Calculated properties

r²SCAN+U run on V4O5(PO4)2 in P1 finished: bulk modulus = 116 GPa
r2SCAN run on cubic BAs finished: density ρ = 5.20 g/cm3, signed distance to the hull of all other phases (positive above) = 19 meV atom⁻¹, cohesive energy of the solid = 4.63 eV/atom; vs observed: density 5.22 g/cm³ (zincblende, 300 K)
r²SCAN+DMFT at 600 K with U = 6.6 eV, J = 1 eV and a fixed double counting, paramagnetic run on Fe2Ir3 in I4/mmm, u: 6.6, j: 1.0, double counting: fixed, kelvin: 600 finished: calculated paramagnetic-phase band gap from dynamical mean-field theory = 0.0 eV, max. long-lived local moment mz (DMFT, PM phase) = 1.90 μ_B, max. local √⟨m_z²⟩ (DMFT) = 2.49 μ_B
HSE06 run on pyrophanite (MnTiO3) in No. 148 finished: calculated min. direct gap = 3.76 eV, density ρ = 4.63 g/cm3, signed distance to the hull of all other phases (positive above) = -22 meV atom⁻¹; vs observed: density 4.54 g/cm³ (pyrophanite, specific gravity of mineral)
r2SCAN run on Li7TaO6 in No. 146 finished: density ρ = 4.22 g/cm3, signed distance to the hull of all other phases (positive above) = 35 meV atom⁻¹, cohesive energy of the solid = 4.95 eV/atom
r2SCAN run on Hf3Co4Ge2Si2 in No. 71, (015) slab finished: surface energy γ = 2.1 J m-2
r2SCAN run on DyNiGe in No. 62 finished: atomic volume = 17 A^3/atom
r2SCAN run on Ti5Sn in No. 65 finished: maximum local magnetic moment = 0.98 μ_B, magnetic polarization J = 0.00 T, spin polarization ratio at the Fermi energy (absolute value) = 0.00 %, min(E_non-FM) − EFM = -40 meV per magnetic atom
r2SCAN run on NbNiAs2 in Pnma finished: calculated bandgap energy = 0.0 eV
r2SCAN run on Ta4Mn3Os in Pmmm, (010) surface, no spin finished: surface energy γ = 3.0 J m-2
r²SCAN, harmonic run on Th4Ni2C5 in Pmmm finished: lowest Γ-point optical phonon frequency (r2SCAN, negative if imaginary) = -246 cm⁻¹, ω_max(Γ) (r2SCAN, no LO-TO splitting) = 1021 cm⁻¹, min. cell-doubling phonon freq. (r2SCAN, imaginary as negative) = -270 cm⁻¹, most negative vibrational frequency with the r2SCAN meta-GGA (0 if all frequencies are real) = -270 cm⁻¹, highest r2SCAN phonon frequency = 1027 cm⁻¹
HSE06 run on Zn2GeSiP4 in I-4 finished: calculated bandgap energy = 1.9 eV